Simulation summary

reaction Si(NH₂)₂(OSiH₃)(NHSiH₃) + H₂O → SiH₃(NH₂) + Si(OH)(NH₂)₂(OSiH₃) in aqueous solution, undissociated solutes at 1 mol L⁻¹ in pure water, no explicit solvent molecules | ωB97M-V/C-PCM//B3LYP-D4 (remark: checked against only a few measurements) | reaction free energy at 25 °C -39.9 kJ mol⁻¹
aqueous transformation of the reactants H₂O₂ and Zn(OH)(OIn(OH)₂(H₂O))(H₂O)₂ into the products In(OH)₂(OOH)(H₂O) and Zn(OH)₂(H₂O)₂, undissociated solutes at 1 mol L⁻¹ in pure water, no explicit solvent molecules | PBE0-D3(BJ)/SMD//B3LYP-D4 (remark: checked against only a few measurements) | reaction free energy at 25 °C 77.2 kJ mol⁻¹
the aqueous reaction HF + H10OSi5 (SMILES O[SiH]1[SiH2][SiH2][SiH2][SiH2]1) → SiHF(OH)(SiH2SiH2SiH2SiH3), undissociated molecules at 1 mol/L in pure water, no explicit solvent | ωB97M-V/SMD//B3LYP-D4 (remark: checked against only a few measurements; the continuum hydrates HF too weakly) | reaction free energy at 25 °C -123.9 kJ mol⁻¹ | electronic reaction energy -157.0 kJ mol⁻¹
aqueous reaction [BF4]⁻ + H2O → HF + [BF3(OH)]⁻, undissociated solutes at 1 mol L⁻¹ in pure water, no explicit solvent molecules | PBE0-D3(BJ)/SMD//B3LYP-D4 (remark: ωB97M-V favors borates' fluorination far too much, to judge by measurements; the continuum hydrates HF too weakly) | reaction free energy at 25 °C 49.4 kJ mol⁻¹
reaction H₃PO₄ + Si(OH)₃(OSiH₃) → H₂O + Si(OH)₂(OSiH₃)(OP(O)(OH)₂) in water, undissociated solutes at 1 mol L⁻¹ in pure water, no explicit solvent molecules | LC-ωPBE-D3(BJ)/SMD//B3LYP-D4 (remark: checked against only a few measurements) | reaction free energy at 25 °C 3.9 kJ mol⁻¹
reaction CH₃C(O)OOH + SiHF₂(GeH₃) → CH₃COOH + SiHF₂(OGeH₃) in aqueous solution, undissociated solutes at 1 mol L⁻¹ in pure water, no explicit solvent molecules | DLPNO-CCSD(T)/CBS//B3LYP-D4 plus ωB97M-V/SMD solvation (remark: checked against only a few measurements) | reaction free energy at 25 °C -488.7 kJ mol⁻¹
the aqueous reaction HF + Si(NH2)4 → NH3 + SiF(NH2)3, undissociated molecules at 1 mol/L in pure water, no explicit solvent | DLPNO-CCSD(T)/CBS//B3LYP-D4 plus ωB97M-V/SMD solvation (remark: checked against only a few measurements; the continuum hydrates HF too weakly) | reaction free energy at 25 °C -95.3 kJ mol⁻¹
the aqueous reaction Si(NH2)2(NHSiH3)2 + H2O → SiH3(NH2) + Si(OH)(NH2)2(NHSiH3), undissociated molecules at 1 mol/L in pure water, no explicit solvent | ωB97M-V/C-PCM//B3LYP-D4 (remark: checked against only a few measurements) | reaction free energy at 25 °C -44.4 kJ mol⁻¹
reaction SiF₃(GeH₃) + H₂O₂ → SiF₃(OGeH₃) + H₂O in aqueous solution, undissociated solutes at 1 mol L⁻¹ in pure water, no explicit solvent molecules | ωB97M-V/C-PCM//B3LYP-D4 (remark: checked against only a few measurements) | reaction free energy at 25 °C -467.4 kJ mol⁻¹
the aqueous reaction H2O2 + GeH(SiH3)3 → H2O + Ge(OH)(SiH3)3, undissociated molecules at 1 mol/L in pure water, no explicit solvent | ωB97M-V/C-PCM//B3LYP-D4 (remark: checked against only a few measurements) | reaction free energy at 25 °C -334.3 kJ mol⁻¹
the aqueous reaction NH3 + SiF(NH2)2(NHSiH3) → SiH3(NH2) + SiF(NH2)3, undissociated molecules at 1 mol/L in pure water, no explicit solvent | ωB97M-V/C-PCM//B3LYP-D4 (remark: checked against only a few measurements) | reaction free energy at 25 °C 8.5 kJ mol⁻¹
reaction Si(CH₃)₂(NH₂)(NHSiH₃) + H₂O → Si(OH)(CH₃)₂(NH₂) + SiH₃(NH₂) in aqueous solution, undissociated solutes at 1 mol L⁻¹ in pure water, no explicit solvent molecules | DLPNO-CCSD(T)/CBS//B3LYP-D4 plus ωB97M-V/SMD solvation (remark: checked against only a few measurements) | reaction free energy at 25 °C -40.1 kJ mol⁻¹
reaction HF + GeHF₂(SiH₃) → GeHF₃ + SiH₄ in aqueous solution, undissociated solutes at 1 mol L⁻¹ in pure water, no explicit solvent molecules | r2SCAN-D4/SMD//B3LYP-D4 (remark: checked against only a few measurements; the continuum hydrates HF too weakly) | reaction free energy at 25 °C -47.9 kJ mol⁻¹
aqueous reaction H3PO4 + [BF2(OH)(OSiH3)]⁻ → [P(O)(OH)2(OBF2(OH))]⁻ + SiH3(OH), undissociated solutes at 1 mol L⁻¹ in pure water, no explicit solvent molecules | DLPNO-CCSD(T)/CBS//B3LYP-D4 plus ωB97M-V/SMD solvation (remark: checked against only a few measurements) | reaction free energy at 25 °C -23.7 kJ mol⁻¹
the aqueous reaction CH3C(O)OOH + Ge(OH)(GeH3)2(SiH3) → CH3COOH + Ge(OH)(GeH3)(SiH3)(OGeH3), undissociated molecules at 1 mol/L in pure water, no explicit solvent | LC-ωPBE-D3(BJ)/SMD//B3LYP-D4 (remark: checked against only a few measurements) | reaction free energy at 25 °C -364.1 kJ mol⁻¹
the aqueous reaction Si(CH3)(OSiH3)3 + NH3 → Si(CH3)(NH2)(OSiH3)2 + SiH3(OH), undissociated molecules at 1 mol/L in pure water, no explicit solvent | LC-ωPBE-D3(BJ)/SMD//B3LYP-D4 (remark: checked against only a few measurements) | reaction free energy at 25 °C 55.3 kJ mol⁻¹
reaction H₂O + SiH(GeH₃)(SiH₃)₂ → SiH(OH)(GeH₃)(SiH₃) + SiH₄ in aqueous solution, undissociated solutes at 1 mol L⁻¹ in pure water, no explicit solvent molecules | ωB97M-V/C-PCM//B3LYP-D4 (remark: checked against only a few measurements) | reaction free energy at 25 °C -65.9 kJ mol⁻¹
formation of Sn(OH)₃(NH₂) and Sn(OH)₄ from H₂O and Sn(OH)₃(NHSn(OH)₃) in an aqueous medium, undissociated solutes at 1 mol L⁻¹ in pure water, no explicit solvent molecules | DLPNO-CCSD(T)/CBS//B3LYP-D4 plus ωB97M-V/SMD solvation (remark: checked against only a few measurements) | reaction free energy at 25 °C -15.2 kJ mol⁻¹
the aqueous reaction SiH(OH)(CH3)(SiH3) + HF → SiF(OH)(CH3)(SiH3) + H2, undissociated molecules at 1 mol/L in pure water, no explicit solvent | r2SCAN-D4/SMD//B3LYP-D4 (remark: checked against only a few measurements; the continuum hydrates HF too weakly) | reaction free energy at 25 °C -128.1 kJ mol⁻¹
the aqueous reaction H2O + Ti(OH)3(OSi(OH)3) → Si(OH)4 + Ti(OH)4, undissociated molecules at 1 mol/L in pure water, no explicit solvent | r2SCAN-D4/SMD//B3LYP-D4 (remark: checked against only a few measurements) | reaction free energy at 25 °C 3.7 kJ mol⁻¹
aqueous reaction H3PO4 + [Ga(OH)3(NH2)]⁻ → NH3 + [P(O)(OH)2(OGa(OH)3)]⁻, undissociated solutes at 1 mol L⁻¹ in pure water, no explicit solvent molecules | LC-ωPBE-D3(BJ)/SMD//B3LYP-D4 (remark: checked against only a few measurements) | reaction free energy at 25 °C -105.7 kJ mol⁻¹
reaction CH₃C(O)OOH + SiF₃(GeH₃) → CH₃COOH + SiF₃(OGeH₃) in aqueous solution, undissociated solutes at 1 mol L⁻¹ in pure water, no explicit solvent molecules | LC-ωPBE-D3(BJ)/SMD//B3LYP-D4 (remark: checked against only a few measurements) | reaction free energy at 25 °C -466.1 kJ mol⁻¹
the aqueous reaction H2O2 + GeF(OH)2(OSiH3) → GeF(OH)2(OOH) + SiH3(OH), undissociated molecules at 1 mol/L in pure water, no explicit solvent | LC-ωPBE-D3(BJ)/SMD//B3LYP-D4 (remark: checked against only a few measurements) | reaction free energy at 25 °C 27.3 kJ mol⁻¹
aqueous reaction HF + H6F2O4Si4 (SMILES F[Si]1(F)O[SiH2]O[SiH2]O[SiH2]O1) → SiF3(OSiH2OSiH2OSiH2OH), undissociated solutes at 1 mol L⁻¹ in pure water, no explicit solvent molecules | ωB97M-V/C-PCM//B3LYP-D4 (remark: checked against only a few measurements) | reaction free energy at 25 °C 12.9 kJ mol⁻¹
the aqueous reaction H2O2 + GeH2(OH)(GeH3) → H2O + GeH2(OH)(OGeH3), undissociated molecules at 1 mol/L in pure water, no explicit solvent | PBE0-D3(BJ)/SMD//B3LYP-D4 (remark: checked against only a few measurements) | reaction free energy at 25 °C -354.2 kJ mol⁻¹
the aqueous reaction CH3C(O)OOH + Si(GeH3)3(SiH2OH) → CH3COOH + Si(GeH3)3(OSiH2OH), undissociated molecules at 1 mol/L in pure water, no explicit solvent | DLPNO-CCSD(T)/CBS//B3LYP-D4 plus ωB97M-V/SMD solvation (remark: checked against only a few measurements) | reaction free energy at 25 °C -512.5 kJ mol⁻¹
reaction HF + Si(OH)₂(NH₂)₂ → NH₃ + SiF(OH)₂(NH₂) in aqueous solution, undissociated solutes at 1 mol L⁻¹ in pure water, no explicit solvent molecules | ωB97M-V/SMD//B3LYP-D4 (remark: checked against only a few measurements; the continuum hydrates HF too weakly) | reaction free energy at 25 °C -86.0 kJ mol⁻¹ | electronic reaction energy -83.3 kJ mol⁻¹
Si(CH₃)₃(OSiH₃)(aq) + H₂SO₄(aq) → Si(CH₃)₃(OS(O)₂(OH))(aq) + SiH₃(OH)(aq), undissociated solutes at 1 mol L⁻¹ in pure water, no explicit solvent molecules | r2SCAN-D4/SMD//B3LYP-D4 (remark: checked against only a few measurements) | reaction free energy at 25 °C -1.0 kJ mol⁻¹
aqueous transformation of the reactants HF and In(OH)₂(NHInF(OH)(H₂O))(H₂O) into the products In(OH)₂(NH₂)(H₂O) and InF₂(OH)(H₂O), undissociated solutes at 1 mol L⁻¹ in pure water, no explicit solvent molecules | LC-ωPBE-D3(BJ)/SMD//B3LYP-D4 (remark: checked against only a few measurements; the continuum hydrates HF too weakly) | reaction free energy at 25 °C -29.0 kJ mol⁻¹
aqueous reaction C2H10O3Si3 (SMILES C[Si]1(C)O[SiH2]O[SiH2]O1) + H2O → Si(OH)(CH3)2(OSiH2OSiH2OH), undissociated solutes at 1 mol L⁻¹ in pure water, no explicit solvent molecules | r2SCAN-D4/SMD//B3LYP-D4 (remark: checked against only a few measurements) | reaction free energy at 25 °C 8.2 kJ mol⁻¹
aqueous-phase reaction [In(OH)₃(NH₂)]⁻ + H₂O₂ → [In(OH)₃(OOH)]⁻ + NH₃, undissociated solutes at 1 mol L⁻¹ in pure water, no explicit solvent molecules | LC-ωPBE-D3(BJ)/SMD//B3LYP-D4 (remark: checked against only a few measurements) | reaction free energy at 25 °C -44.4 kJ mol⁻¹
reaction HCl + GeCl₃(OGeH₃) → GeCl₄ + GeH₃(OH) in aqueous solution, undissociated solutes at 1 mol L⁻¹ in pure water, no explicit solvent molecules | DLPNO-CCSD(T)/CBS//B3LYP-D4 plus ωB97M-V/SMD solvation (remark: checked against only a few measurements) | reaction free energy at 25 °C -9.9 kJ mol⁻¹